formula & symmetry & method & result \\
\hline
CrPd14Sn & P4/mmm & r2SCAN meta-GGA & electrons per atom (filled shells, Cr 3d) 4.8; band centre from the Fermi level (filled shells, Cr 3d) -1.79 eV; electrons per atom (filled shells, Pd 4d) 9.3; band centre from the Fermi level (filled shells, Pd 4d) -2.58 eV; electrons per atom (filled shells, Sn 5s) 1.3; band centre from the Fermi level (filled shells, Sn 5s) -8.35 eV \\
AgPdY₃ & P-1 & r2SCAN meta-GGA & electrons per atom (filled shells, Y 4d) 2.0; band centre from the Fermi level (filled shells, Y 4d) -1.61 eV; electrons per atom (filled shells, Pd 4d) 9.2; band centre from the Fermi level (filled shells, Pd 4d) -3.70 eV; electrons per atom (filled shells, Ag 4d) 9.7; band centre from the Fermi level (filled shells, Ag 4d) -5.07 eV \\
C₁₄H₂₀N₂O₄ & C2/c & r²SCAN+rVV10 & electrons per atom (filled shells, C 2p) 2.7; band centre from the valence band top (filled shells, C 2p) -5.12 eV; electrons per atom (filled shells, H 1s) 0.6; band centre from the valence band top (filled shells, H 1s) -5.28 eV; electrons per atom (filled shells, O 2p) 4.6; band centre from the valence band top (filled shells, O 2p) -3.03 eV \\
InAuCuTi & F-43m & r2SCAN meta-GGA & electrons per atom (filled shells, Ti 3d) 3.0; band centre from the Fermi level (filled shells, Ti 3d) -2.09 eV; electrons per atom (filled shells, Cu 3d) 9.7; band centre from the Fermi level (filled shells, Cu 3d) -3.48 eV; electrons per atom (filled shells, Au 5d) 9.5; band centre from the Fermi level (filled shells, Au 5d) -5.84 eV \\
Cd₃Te₂O₆Cl₂ & C2/m & r²SCAN+rVV10 & electrons per atom (filled shells, Cd 4d) 9.9; band centre from the valence band top (filled shells, Cd 4d) -6.52 eV; electrons per atom (filled shells, Te 5s) 1.3; band centre from the valence band top (filled shells, Te 5s) -8.17 eV; electrons per atom (filled shells, Te 5p) 2.0; band centre from the valence band top (filled shells, Te 5p) -4.07 eV \\
PdCa₃As₂ & Pnma & r2SCAN meta-GGA & electrons per atom (filled shells, Pd 4d) 9.6; band centre from the valence band top (filled shells, Pd 4d) -3.09 eV; electrons per atom (filled shells, As 4s) 1.8; band centre from the valence band top (filled shells, As 4s) -10.62 eV; electrons per atom (filled shells, As 4p) 4.7; band centre from the valence band top (filled shells, As 4p) -2.43 eV \\
PaIn₂Cl₆ & P2₁/c & r²SCAN+rVV10 & electrons per atom (filled shells, Cl 3p) 5.3; band centre from the valence band top (filled shells, Cl 3p) -4.21 eV \\
Zr2Co3Pt & R-3m & r2SCAN meta-GGA & electrons per atom (filled shells, Zr 4d) 3.1; band centre from the Fermi level (filled shells, Zr 4d) -2.66 eV; electrons per atom (filled shells, Co 3d) 7.7; band centre from the Fermi level (filled shells, Co 3d) -2.61 eV; electrons per atom (filled shells, Pt 5d) 8.9; band centre from the Fermi level (filled shells, Pt 5d) -4.46 eV \\
Sc2PtAuGa4 & Amm2 & r2SCAN meta-GGA & electrons per atom (filled shells, Sc 3d) 1.8; band centre from the Fermi level (filled shells, Sc 3d) -2.22 eV; electrons per atom (filled shells, Pt 5d) 8.9; band centre from the Fermi level (filled shells, Pt 5d) -4.06 eV; electrons per atom (filled shells, Au 5d) 9.4; band centre from the Fermi level (filled shells, Au 5d) -5.90 eV \\
Y₃LaCa₄Se₈ & R-3m & r²SCAN+rVV10 & electrons per atom (filled shells, La 5d) 2.3; electrons per atom (filled shells, La 4f) 0.2; band centre from the Fermi level (filled shells, La 4f) -3.03 eV; electrons per atom (filled shells, Y 4d) 2.1; electrons per atom (filled shells, Se 4p) 4.9; band centre from the Fermi level (filled shells, Se 4p) -4.71 eV \\
YSnGe2 & P4/mmm & r2SCAN meta-GGA & electrons per atom (filled shells, Y 4d) 2.2; band centre from the Fermi level (filled shells, Y 4d) -3.31 eV; electrons per atom (filled shells, Sn 5s) 1.4; band centre from the Fermi level (filled shells, Sn 5s) -7.31 eV; electrons per atom (filled shells, Sn 5p) 2.4; band centre from the Fermi level (filled shells, Sn 5p) -3.63 eV \\
LaSbAs2 & Cm & r²SCAN+rVV10 & electrons per atom (filled shells, La 5d) 2.0; electrons per atom (filled shells, La 4f) 0.2; band centre from the Fermi level (filled shells, La 4f) -1.57 eV; electrons per atom (filled shells, Sb 5s) 1.6; band centre from the Fermi level (filled shells, Sb 5s) -9.62 eV; electrons per atom (filled shells, Sb 5p) 2.9 \\